Calculated properties

PBE+D3(BJ) predicts that 1T-HfSe₂ in P3̄m1 has a Hill-averaged shear modulus GH of 27.16 GPa, an E_Hill of 65.40 GPa, an elastic stiffness c11 of 120.6 GPa, an elastic stiffness c12 of 23.60 GPa and an elastic stiffness c13 of 8.96 GPa. DFT-PBE gives Al₂Cu intermetallic in P3̄m1 ((0001) plane strained biaxially by +2.4%) (remark: doubtful) a mean carrier speed at the Fermi energy of 9.772 10⁵ m/s and an elastic strain energy of 9.271 meV per atom. MACE-MPA-0 (machine-learned potential) gives Pb2ZrTiO6 in I4mm a volume of 14.7 Å^3/atom. MACE-MPA-0 (machine-learned potential) predicts that cobalt nickel silicide (Co₂NiSi₆) in Cmmm has a formation enthalpy of -0.47 eV/atom.